{"compound": "GaN (gallium(III) nitride)", "system": "Cu(Ga), charge 0, spin 1, about Cs symmetry, nucleus: Ga with 4 N at 1.94 to 1.96 Å, 3.23 Å from the atom with the most spin", "method": "r2SCAN on HSE06 geometries", "remark": "the sign means little, as η is near 1", "e²qQ/h for ⁶⁹Ga [MHz]": 4.78}